compound, symmetry, system, theory, remark, aggregate shear-wave velocity VS [km s⁻¹], θD from elastic constants [K], lab value
GaBAsSb, R3m, -, PBE, -, 3.183, 378.9, -
4H hexagonal Ag, -, starting from the P63/mmc structure, LDA, -, 1.873, 247.9, Ag (Fm-3m): transverse speed of sound = 1.6 km/s (0.99 fine); Ag (phase not stated): Debye temperature = 225 K (low temperature limit)
rock-salt SnSe, "Fm-3m, no. 225", -, PBEsol, -, 2.285, 254.6, SnSe (Pnma): transverse speed of sound = 1250 m/s (ultrasonic pulse echo); SnSe (phase not stated): Debye temperature = 210 K (80 K)
monoclinic C7Si5, "C2, no. 5", -, PBEsol, -, 7.402, 1140, -
CuPt-ordered InGaSb2, R3m, -, MACE-MPA-0+D3(BJ) (machine-learned potential), -, 1.910, 201.0, -
orthorhombic Ni2CuO3, "Cmcm, no. 63", -, MACE-MPA-0 (machine-learned potential), doubtful: it relaxed to a cell whose proportions differ from the given one's by over 8%, 3.521, 553.5, -
GeSiS2Se2, P1, P1 order with 58% unlike pairs, PET-OMAD-S (machine-learned potential), -, 1.944, 220.8, -
orthorhombic In2ZnSe4, "Aem2, no. 39", -, SevenNet-0+D3(BJ) (machine-learned potential), -, 1.666, 185.5, -
orthorhombic InScN2, "Imma, no. 74", -, PBE, -, 4.084, 585.3, -
orthorhombic NbTaSi2, "Immm, no. 71", -, PBEsol, -, 3.118, 416.7, -
orthorhombic SnCsClI2, "Pmmm, no. 47", -, PBEsol, -, 1.290, 125.3, -
orthorhombic AlIn3N4, "Pmm2, no. 25", -, PBEsol, -, 3.201, 441.5, -